* magnesium cyanamide (MgCN2) (R-3m), substitutional oxygen on the nitrogen site (O(N)), in the growth limit that most favours this defect: r2SCAN with HSE06 band edges formation energy with Fermi level at valence band top (charge +1) 0.58 eV, formation energy with Fermi level at valence band top (charge 0) 3.61 eV, formation energy with Fermi level at valence band top (charge -1) 6.79 eV, formation energy with Fermi level at valence band top (charge -2) 11.30 eV, formation energy with Fermi level at valence band top (charge -3) 16.43 eV
* zinc blende indium antimonide, vacant antimony site (Va(Sb)), in the growth limit that most favours this defect: r2SCAN+rVV10 with HSE06 band edges (remark: further charges may be stable) formation energy with Fermi level at valence band top (charge +1) 1.91 eV, formation energy with Fermi level at valence band top (charge -1) 2.71 eV
* MgCd3S4 (P-43m), vacant sulfur site (Va(S)), in the growth limit that most favours this defect: r2SCAN+rVV10 with HSE06 band edges formation energy with Fermi level at valence band top (charge +2) -1.01 eV, formation energy with Fermi level at valence band top (charge +1) 0.74 eV, formation energy with Fermi level at valence band top (charge 0) 1.57 eV, formation energy with Fermi level at valence band top (charge -1) 4.59 eV, formation energy with Fermi level at valence band top (charge -2) 7.83 eV
* Y3BiO3 (C2/m), Te on Bi's site, in the growth that favours it most: r2SCAN with HSE06 band edges formation energy with Fermi level at valence band top (charge +1) -0.03 eV, formation energy with Fermi level at valence band top (charge 0) 0.53 eV, formation energy with Fermi level at valence band top (charge -1) 0.53 eV
* magnesium orthotellurate (Mg3TeO6) (R3), substitutional aluminum on the magnesium site (Al(Mg)), Wyckoff site 3a, (x, y, z) = (0, 0, 0), atomic chemical potentials minimizing the defect formation energy: r2SCAN with HSE06 band edges (remark: further charges may be stable) formation energy with Fermi level at valence band top (charge +1) -2.51 eV, formation energy with Fermi level at valence band top (charge -1) 6.34 eV
* strontium gallium tantalate (Sr2GaTaO6) (I4/m), substitutional magnesium on the gallium site (Mg(Ga)), in the growth limit that most favours this defect: r2SCAN with HSE06 band edges formation energy with Fermi level at valence band top (charge +1) 1.32 eV, formation energy with Fermi level at valence band top (charge 0) 1.41 eV, formation energy with Fermi level at valence band top (charge -1) 1.97 eV
* Hf2TeS6 (C2/m), hydrogen interstitial defect (H(i)), in the growth limit that most favours this defect: r2SCAN+rVV10 with HSE06 band edges formation energy with Fermi level at valence band top (charge +1) 0.02 eV, formation energy with Fermi level at valence band top (charge 0) 1.67 eV, formation energy with Fermi level at valence band top (charge -1) 2.62 eV
* Zn4BeS5 (I-4m2), vacant beryllium site (Va(Be)), in the growth limit that most favours this defect: r2SCAN with HSE06 band edges formation energy with Fermi level at valence band top (charge +4) 2.24 eV, formation energy with Fermi level at valence band top (charge +2) 1.49 eV, formation energy with Fermi level at valence band top (charge 0) 2.62 eV, formation energy with Fermi level at valence band top (charge -1) 2.88 eV, formation energy with Fermi level at valence band top (charge -2) 4.08 eV